{"compound": "amorphous InGaZnO4 of low density (4.75 g/cm³)", "system": "In atom (bonded to 5 O at 2.05 to 2.24 Å) (the lower in coupling of 2 such), defect-free, quenched sample 3", "method": "r2SCAN with semicore states", "remark": "such values missed their lab check, which had only other elements; a learned potential made the glass", "¹¹⁵In quadrupolar coupling constant C_Q [MHz]": -229}
{"compound": "In-Ga-Zn oxide (amorphous, 2:1:1 metal atomic ratio)", "system": "In atom (bonded to 5 O at 2.08 to 2.33 Å), defect-free, quenched sample 5", "method": "r²SCAN", "remark": "such values missed their lab check, which had only other elements; a learned potential made the glass; the sign means little, as η is near 1", "¹¹⁵In quadrupolar coupling constant C_Q [MHz]": -141, "quadrupolar asymmetry parameter ηQ": 0.96}
{"compound": "amorphous In-Ga-Zn oxide (In:Ga:Zn = 10:1:1)", "system": "In atom (with a share of the trapped electrons; neighbours O at 2.10, 2.12, 2.20, 2.30 and 2.39 Å; nearest metal In at 3.15 Å; 2.09 Å from the defect) at an O vacancy (charge 0; the missing O was bonded to 3 In; nearest metals In at 1.7 Å, In at 2.1 Å, In at 2.1 Å, In at 3.1 Å and In at 3.6 Å)", "method": "LAK on r2SCAN geometries", "remark": "such values missed their lab check, which had only other elements; a learned potential made the glass; the sign means little, as η is near 1", "¹¹⁵In quadrupolar coupling constant C_Q [MHz]": -156, "quadrupolar asymmetry parameter ηQ": 0.88}
{"compound": "indium gallium oxide (amorphous, 3 In per 1 Ga)", "system": "In atom (bonded to 6 O at 2.13 to 2.32 Å), defect-free, quenched sample 4", "method": "LAK on r2SCAN geometries", "remark": "such values missed their lab check, which had only other elements; a learned potential made the glass; the sign means little, as η is near 1", "¹¹⁵In quadrupolar coupling constant C_Q [MHz]": 165}
{"compound": "amorphous In₂O₃", "system": "In atom (bonded to 6 O at 2.14 to 2.41 Å), defect-free, quenched sample 4", "method": "r²SCAN", "remark": "such values missed their lab check, which had only other elements; a learned potential made the glass", "¹¹⁵In quadrupolar coupling constant C_Q [MHz]": -156, "quadrupolar asymmetry parameter ηQ": 0.82}
{"compound": "In-Ga-Zn oxide (amorphous, 3:1:2 metal atomic ratio)", "system": "In atom (bonded to 6 O at 2.14 to 2.27 Å), defect-free, quenched sample 1", "method": "r²SCAN", "remark": "such values missed their lab check, which had only other elements; a learned potential made the glass", "¹¹⁵In quadrupolar coupling constant C_Q [MHz]": 113, "quadrupolar asymmetry parameter ηQ": 0.48}